Task: estimate the r2SCAN+rVV10 result for TiPbO3 in R-3 (absolute temperature 300 K).
Answer: median mean free path of heat carriers 32 nm, median vg of heat-carrying phonons 2.2 km/s and median heat-carrier lifetime 15 ps

Q: What does r2SCAN+rVV10 give for AgYBaTe2Se in Cmcm (absolute temperature 600 K)?
A: The median mean free path of heat carriers is 14 nm, the median vg of heat-carrying phonons is 1.8 km/s and the median heat-carrier lifetime is 7.5 ps.

Q: What does r2SCAN+rVV10 give for V4S9Br4 in P4/nmm (absolute temperature 300 K)?
A: The median mean free path of heat carriers is 25 nm, the median vg of heat-carrying phonons is 1.7 km/s and the median heat-carrier lifetime is 14 ps.

Q: What does DFT-r2SCAN give for Lu2CaO4 in Cmcm (absolute temperature 600 K)?
A: The median mean free path of heat carriers is 9.4 nm, the median vg of heat-carrying phonons is 2.6 km/s and the median heat-carrier lifetime is 3.4 ps.

Task: estimate the DFT-r2SCAN result for orthorhombic InLiS2 (absolute temperature 300 K).
Answer: median mean free path of heat carriers 100 nm, median vg of heat-carrying phonons 2.0 km/s and median heat-carrier lifetime 42 ps

Q: What does DFT-r2SCAN give for Y2TeO6 in P212121 (at 300 K)?
A: The median mean free path of heat carriers is 47 nm, the median vg of heat-carrying phonons is 3.2 km/s and the median heat-carrier lifetime is 12 ps.

Task: estimate the DFT-r2SCAN result for LiErO2 in P21/c (at 300 K).
Answer: median mean free path of heat carriers 40 nm, median vg of heat-carrying phonons 2.7 km/s and median heat-carrier lifetime 13 ps

Task: estimate the DFT-r2SCAN result for LaSiBO5 in P3_1 (absolute temperature 600 K).
Answer: median mean free path of heat carriers 13 nm, median vg of heat-carrying phonons 3.2 km/s and median heat-carrier lifetime 3.4 ps

Task: estimate the r2SCAN+rVV10 result for BaAgAuGeSe4 in C2 (at 300 K).
Answer: median mean free path of heat carriers 10 nm, median vg of heat-carrying phonons 1.3 km/s and median heat-carrier lifetime 7.6 ps

Task: estimate the DFT-r2SCAN result for L12 Pt3Co (absolute temperature 300 K).
Answer: median mean free path of heat carriers 15 nm, median vg of heat-carrying phonons 2.0 km/s and median heat-carrier lifetime 6.8 ps

Q: What does DFT-r2SCAN give for RbSr4(BO3)3 in Ama2 (at 600 K)?
A: The median mean free path of heat carriers is 8.8 nm, the median vg of heat-carrying phonons is 2.7 km/s and the median heat-carrier lifetime is 2.9 ps.

Q: What does r2SCAN+U give for Ni2FeAsO6 in R3 (at 600 K)?
A: The median mean free path of heat carriers is 25 nm, the median vg of heat-carrying phonons is 3.9 km/s and the median heat-carrier lifetime is 5.6 ps.

Task: estimate the r2SCAN+U result for RhFe2Ba3O9 in P6_3mc (absolute temperature 300 K).
Answer: median mean free path of heat carriers 29 nm, median vg of heat-carrying phonons 2.7 km/s and median heat-carrier lifetime 8.4 ps

Task: estimate the DFT-r2SCAN result for Sr3MoO6 in R-3 (at 600 K).
Answer: median mean free path of heat carriers 29 nm, median vg of heat-carrying phonons 2.7 km/s and median heat-carrier lifetime 9.4 ps

Q: What does r2SCAN+rVV10 give for WTe2 in P-6m2 (at 300 K)?
A: The median mean free path of heat carriers is 150 nm, the median vg of heat-carrying phonons is 2.2 km/s and the median heat-carrier lifetime is 60 ps.

Task: estimate the DFT-r2SCAN result for CrSbSe in P2_13 (absolute temperature 300 K).
Answer: median mean free path of heat carriers 130 nm, median vg of heat-carrying phonons 2.4 km/s and median heat-carrier lifetime 46 ps

Q: What does DFT-r2SCAN give for La2Hf2O5S2 in I4/mmm (at 300 K)?
A: The median mean free path of heat carriers is 65 nm, the median vg of heat-carrying phonons is 2.6 km/s and the median heat-carrier lifetime is 21 ps.

Task: estimate the r2SCAN+U result for BaFe2P2O8 in P1 (absolute temperature 600 K).
Answer: median mean free path of heat carriers 4.9 nm, median vg of heat-carrying phonons 2.6 km/s and median heat-carrier lifetime 2.0 ps

Task: estimate the DFT-r2SCAN result for GdLa7O12 in I2_12_12_1 (absolute temperature 300 K).
Answer: median mean free path of heat carriers 98 nm, median vg of heat-carrying phonons 2.6 km/s and median heat-carrier lifetime 31 ps

Q: What does r2SCAN+U give for USr6O8 in Fm-3m (absolute temperature 300 K)?
A: The median mean free path of heat carriers is 46 nm, the median vg of heat-carrying phonons is 2.9 km/s and the median heat-carrier lifetime is 15 ps.

Q: What does r2SCAN+U give for Ni5Sr6O15 in R32 (absolute temperature 300 K)?
A: The median mean free path of heat carriers is 21 nm, the median vg of heat-carrying phonons is 2.8 km/s and the median heat-carrier lifetime is 6.5 ps.

Task: estimate the DFT-r2SCAN result for SrSi7N10 in Pc (absolute temperature 300 K).
Answer: median mean free path of heat carriers 5.1 nm, median vg of heat-carrying phonons 2.3 km/s and median heat-carrier lifetime 2.4 ps

Task: estimate the r2SCAN+rVV10 result for CrBiSe3 in P2_1/m (absolute temperature 300 K).
Answer: median mean free path of heat carriers 90 nm, median vg of heat-carrying phonons 1.8 km/s and median heat-carrier lifetime 43 ps

Task: estimate the DFT-r2SCAN result for MnZnS2 in P3m1 (absolute temperature 300 K).
Answer: median mean free path of heat carriers 190 nm, median vg of heat-carrying phonons 2.4 km/s and median heat-carrier lifetime 85 ps

Q: What does r2SCAN+U give for MoCrAlO6 in P4_2nm (absolute temperature 300 K)?
A: The median mean free path of heat carriers is 58 nm, the median vg of heat-carrying phonons is 4.4 km/s and the median heat-carrier lifetime is 10 ps.

Q: What does r2SCAN+rVV10 give for InAgTeSe in Cc (absolute temperature 300 K)?
A: The median mean free path of heat carriers is 30 nm, the median vg of heat-carrying phonons is 1.5 km/s and the median heat-carrier lifetime is 18 ps.

Task: estimate the DFT-r2SCAN result for Ag2Sr5O8 in I4/mmm (absolute temperature 300 K).
Answer: median mean free path of heat carriers 17 nm, median vg of heat-carrying phonons 3.0 km/s and median heat-carrier lifetime 5.8 ps

Task: estimate the r2SCAN+U result for Na2CrF4 in P21/c (at 300 K).
Answer: median mean free path of heat carriers 5.4 nm, median vg of heat-carrying phonons 2.5 km/s and median heat-carrier lifetime 1.9 ps

Task: estimate the DFT-r2SCAN result for TaBaSbO6 in P-31c (absolute temperature 600 K).
Answer: median mean free path of heat carriers 9.2 nm, median vg of heat-carrying phonons 2.5 km/s and median heat-carrier lifetime 4.5 ps

Q: What does r2SCAN+U give for SrCaFeP2O8 in P-1 (absolute temperature 300 K)?
A: The median mean free path of heat carriers is 17 nm, the median vg of heat-carrying phonons is 2.9 km/s and the median heat-carrier lifetime is 5.7 ps.

Task: estimate the DFT-r2SCAN result for Sc2P3N7 in P-42_1m (absolute temperature 600 K).
Answer: median mean free path of heat carriers 17 nm, median vg of heat-carrying phonons 5.5 km/s and median heat-carrier lifetime 3.7 ps

Task: estimate the r2SCAN+U result for Sr3Mn2O7 in I4/mmm (at 600 K).
Answer: median mean free path of heat carriers 13 nm, median vg of heat-carrying phonons 3.7 km/s and median heat-carrier lifetime 3.5 ps